First-principles data

* FeNiAl2 [Fm-3m, cubic], treated as non-magnetic: r²SCAN shear modulus 117 GPa, Young's modulus 292 GPa
* KEuS2 [R-3m, rhombohedral]: r2SCAN+rVV10 shear modulus 25.4 GPa, Young's modulus 63 GPa
* EuCuSF [P4/nmm, tetragonal]: r²SCAN shear modulus 37 GPa, Young's modulus 97 GPa
* RuAsTe [P21/c, monoclinic]: r²SCAN shear modulus 93 GPa, Young's modulus 225 GPa